Calculated properties

gas-phase insertion Ru(CH3)Cp(CO)2 + SiF2 → Ru(SiF2CH3)Cp(CO)2
functional: ωB97X-D3(BJ)
Ru–C bond distance (reacting bond, first reactant): 2.12 Å
Mayer bond order of the reacting Ru-C bond in the first reactant: 0.94
q$_{Hirshfeld}$(Ru) in the first reactant: 0.33 e

transition state of the gas-phase reaction Ru(C2H5)Cp(CO)2 + Si(NH2)4 → Ru(C2H5)(NH2)(CO)2 + Si(NH2)3(cyclo[CHCHCHCHCH]), singlet path, step 2 of 2; second reactant: a molecular model of an amino group; surface modeled: silicon nitride
functional: ωB97X-D3(BJ)
remark: another of the model's groups binds in the highest saddle, which may lie too low
d(Ru–C) for the bond broken by the reaction: 2.47 Å
MBO(Ru–C) for the bond broken during the reaction: 0.54
d(Si–N) for the bond broken by the reaction: 2.74 Å
MBO(Si–N) for the bond broken during the reaction: 0.17
Ru-N internuclear distance for the bond formed in going from reactants to products: 2.11 Å
MBO of the Ru–N bond that forms in the reaction: 0.61